DFT results

GeP2Se6 (R3)
functional: HSE06
HSE06 hole complexity factor: 4.1
hole mass mh along the lowest-mass direction with the HSE06 hybrid functional: 0.96 m_0
HSE06 hole effective mass along the heaviest direction: 10.22 m_0
HSE06 minimum direct VB1–VB2 splitting near the VBM: 0.07 eV
assured p-type complexity factor at the HSE06 level: 2.8
assured m*_DOS,h (HSE06): 2.03 m_0

Ba6 O8 Zr1 (Fm-3m, no. 225)
functional: an optimally tuned hybrid (PBE-based, with a spin-orbit correction)
computed lowest direct band gap minus fundamental band gap from the optimally tuned hybrid: 0.00 eV

Hg2ZnS3 (Cmc21)
functional: r2SCAN
formation enthalpy: -0.5 eV/atom

TlInS2-III(0001) slab (P63/mmc, no. 194)
functional: r2SCAN+rVV10
surface energy: 0.3 J/m^2

Ag1 Al2 Sc1 (Pnma, no. 62)
functional: r2SCAN
magnetic moment per atom: 0.0 μ_B/atom

Ga3 Te4 (P-43m, no. 215)
functional: r2SCAN+rVV10
bulk modulus K: 29 GPa

As1 Be1 Ge1 P1 (Cc, no. 9)
functional: HSE06
HSE06 lattice thermal conductivity in the a direction at 300 K from the phonon BTE: 51.92 W m-1 K-1
HSE06 phonon thermal conductivity in the b direction at 300 K from Boltzmann transport theory: 50.37 W m-1 K-1
phonon thermal conductivity along c at 300 K from Boltzmann transport calculations with the HSE06 hybrid functional: 55.40 W m-1 K-1
phonon mean free path at 50% cumulative lattice thermal conductivity at 300 K (BTE, HSE06): 467.1 nm
average isotopically pure lattice thermal conductivity at 300 K (BTE, HSE06): 57.41 W m-1 K-1
HSE06-BTE ratio of four-phonon to total scattering for heat-conducting modes at T = 300 K: 5.3 %

As2 Rh2 Sr1 (I4/mmm, no. 139)
functional: r2SCAN, with independent particles
film k at 365 nm: 1.86
optical constant n of the film at a wavelength of 365 nm: 2.34

In2 O7 V2 (Fd-3m, no. 227)
functional: r2SCAN
mass density: 6.18 g/cm³
ΔE vs. competing phases: 85 meV atom⁻¹
crystal binding energy relative to isolated atoms: 5.27 eV/atom

GdB (Cmcm)
functional: r2SCAN
bulk modulus K: 63 GPa

In5 Rh6 Ta1 (Cmmm, no. 65)
functional: LDA
magnetic moment per atom: 0.0 μ_B/atom

Ba1 O12 Sr3 Ti4 (P4/mmm, no. 123)
functional: HSE06
formation enthalpy: -3.3 eV/atom

Ge1 Ir1 S1(0 0 1) slab (P21/c, no. 14)
functional: r2SCAN
surface energy: 1.1 J/m^2

H1 Ni4 (Pm-3m, no. 221)
functional: r2SCAN
atomic volume: 9 Å^3/atom

Ag3 In1 Sr2(1 1 -2) slab (Cm, no. 8)
functional: r2SCAN
surface energy: 0.6 J/m^2

Hf1 N3 Sc2 (Immm, no. 71), spin-orbit: if heavy
functional: the Boltzmann equation for a metal (r2SCAN, scaled by Ziman's formula, with PBEsol's spin-orbit correction)
electron-phonon resistivity at 77 K in the Ziman approximation: 0.48 micro-ohm cm